DFT results

Calculations on Mg1 Sn6 Sr1 (space group Amm2) with DFT (r2SCAN) yield a N(EF) with SOC of 0.42 per eV per atom.

Calculations on Au8 Ba1 Bi3 (space group P3m1) with DFT (r2SCAN) yield a N(EF) with SOC of 0.30 per eV per atom.

With DFT (r2SCAN), we obtain for Bi1 In1 Pt2 (space group P-6m2) a N(EF) with SOC of 0.46 per eV per atom.

Calculations on Cu2 Ga1 Pt1 (space group P21/m) with DFT (r2SCAN) yield a N(EF) with SOC of 0.25 per eV per atom.

Calculations on Ge1 Pt2 Sr2 (space group Fdd2) with DFT (r2SCAN) yield a N(EF) with SOC of 0.31 per eV per atom.

Calculations on Cr1 Ir5 V4 (space group P4/mmm) with DFT (r2SCAN) yield a N(EF) with SOC of 0.99 per eV per atom and an atomisation energy per atom including spin-orbit effects of 5.89 eV atom⁻¹.

Calculations on Pd6Sn2S (space group P-62m) with DFT (r2SCAN) yield a N(EF) with SOC of 0.30 per eV per atom.

Calculations on La2Pd2Pt5Sb (space group P4/mbm) with DFT (r2SCAN) yield a N(EF) with SOC of 0.31 per eV per atom.